DFT results

Mo [Im-3m], B–vacancy complex, B in 13-fold Mo coordination
functional: r2SCAN
vibrational energy ħω of B in the fixed host (lowest of three modes): 24 meV
vibrational energy ħω of B in the fixed host (middle of three modes): 28 meV
vibrational energy ħω of B in the fixed host (highest of three modes): 28 meV